{"formula": "BaAg₉In₂", "sg": "R-3m, rhombohedral", "xc": "r²SCAN", "number of 5p electrons per barium atom in filled states": 6.0, "E_F-referenced center of mass of the occupied Ba 5p partial DOS [eV]": -13.98, "number of 4d electrons per silver atom in filled states": 9.9, "E_F-referenced center of mass of the occupied Ag 4d partial DOS [eV]": -4.91, "number of 5s electrons per indium atom in filled states": 1.5, "E_F-referenced center of mass of the occupied In 5s partial DOS [eV]": -4.89}
{"formula": "SrGaO(BO₃)", "sg": "Pccn, orthorhombic", "xc": "r²SCAN", "electron effective mass m_e* along the c direction [m0]": 0.48, "conduction-band effective mass along a [m0]": 0.54, "m_e*[010] [m0]": 0.55}
{"formula": "YAuO₂", "sg": "R-3m, rhombohedral", "xc": "HSE06", "calculated bandgap energy [eV]": 3.61}
{"formula": "TaTe3", "sg": "P21/m", "xc": "r2SCAN+rVV10", "formation energy [eV per atom]": -0.29}
{"formula": "Ti₂SbTe₂", "sg": "R-3m, rhombohedral", "xc": "r2SCAN+rVV10", "number of 3d electrons per titanium atom in filled states": 2.9, "E_F-referenced center of mass of the occupied Ti 3d partial DOS [eV]": -2.29, "number of 5s electrons per antimony atom in filled states": 1.6, "E_F-referenced center of mass of the occupied Sb 5s partial DOS [eV]": -10.13, "number of 5p electrons per antimony atom in filled states": 3.8, "E_F-referenced center of mass of the occupied Sb 5p partial DOS [eV]": -3.44}
{"formula": "GdBiV₂O₈", "sg": "I-4m2, tetragonal", "xc": "r2SCAN shifted to the HSE06 gap", "absorption threshold for vertical transitions at α = 1 μm⁻¹ [eV]": 4.47, "calculated absorption edge offset above E_g [eV]": 0.36, "absorption threshold for vertical transitions at α = 10 μm⁻¹ [eV]": 4.49, "optical absorption coefficient for vertical transitions at a wavelength of 589 nm [per μm]": 0.00, "ideal PCE at 0.5 μm absorber thickness (direct transitions only) [%]": 0.0}
{"formula": "Ag₂HgSeI₂", "sg": "Cmc2₁, orthorhombic", "xc": "r2SCAN+rVV10", "number of 4d electrons per silver atom in filled states": 9.9, "Ag 4d-band center vs. VBM (occupied states) [eV]": -2.89, "number of 5d electrons per mercury atom in filled states": 9.9, "Hg 5d-band center vs. VBM (occupied states) [eV]": -6.67, "number of 4p electrons per selenium atom in filled states": 4.8, "Se 4p-band center vs. VBM (occupied states) [eV]": -2.74}
{"formula": "CsTlAgI₃", "sg": "P2₁/m, monoclinic", "xc": "r2SCAN+rVV10", "nearest-neighbour Ag–I distance [Å]": 2.84, "nearest-neighbour Tl–I distance [Å]": 3.42, "nearest-neighbour Cs–I distance [Å]": 3.76}
{"formula": "Pt₃Ag₇", "sg": "C2/m, monoclinic", "xc": "r²SCAN", "Re(ε) at 633 nm": -8.7, "imaginary part of the dielectric function at 633 nm": 15}
{"formula": "LiBiMgBr₆", "sg": "P-31c, trigonal", "xc": "r2SCAN+rVV10", "mean Bader charge on lithium atoms [e]": 0.92, "mean Bader charge on bismuth atoms [e]": 1.54, "mean Bader charge on magnesium atoms [e]": 1.71, "mean Bader charge on bromine atoms [e]": -0.70}
{"formula": "SrTh(BO₃)₂", "sg": "R-3, rhombohedral", "xc": "r2SCAN + SOC", "VB spin splitting [meV]": 0.00, "valence-band linear Rashba/Dresselhaus spin-splitting coefficient [eV Å]": 0.00, "energy separation of the spin-split conduction bands [meV]": 0.00, "conduction-band spin-splitting coefficient α [eV Å]": 0.00}
{"formula": "La₃Rh₂PtIn₃", "sg": "P-62m, hexagonal", "xc": "r²SCAN", "perceptual lightness L*": 77, "a* coordinate in CIELAB color space": -2, "b* coordinate in CIELAB colour space": 1, "chroma C*": 3}
{"formula": "Rb₃Ce₂ThS₆", "sg": "C2/m, monoclinic", "xc": "r2SCAN+rVV10", "number of 4p electrons per rubidium atom in filled states": 6.0, "E_F-referenced center of mass of the occupied Rb 4p partial DOS [eV]": -12.78, "number of 5d electrons per cerium atom in filled states": 1.8, "number of 4f electrons per cerium atom in filled states": 1.2, "E_F-referenced center of mass of the occupied Ce 4f partial DOS [eV]": -0.97, "number of 6d electrons per thorium atom in filled states": 2.3}
{"formula": "ZrTi₂Ge", "sg": "Cmcm, orthorhombic", "xc": "r²SCAN", "worst-axis ρ_0λ [×10⁻¹⁶ Ω m²]": 31.2}
{"formula": "Ag₃NpBr₆Cl₂", "sg": "C2/m, monoclinic", "xc": "r2SCAN+rVV10", "nearest-neighbour Ag–Cl distance [Å]": 2.44, "nearest-neighbour Np–Br distance [Å]": 2.76}
{"formula": "Ba₃InAs₃", "sg": "Cmce, orthorhombic", "xc": "r2SCAN+rVV10", "m_e* (DOS) [m0]": 0.58, "effective density of states at the conduction band edge at 300 K [cm⁻³]": 1.1e+19, "E_CB2 − E_CB1 [eV]": 0.40, "hole mass [m0]": 0.84, "density-of-states mass m_d* for holes [m0]": 1.2, "N_V (300 K) [cm⁻³]": 3.2e+19}